Computed values

C6NbSi3Ti2 (P3m1, No. 156), substitutional Sc impurity at the Ti site (Sc_Ti) (site 1 of 2), 1 in every 6 substituted | BEEF-vdW | energy of substitution: 0.3 eV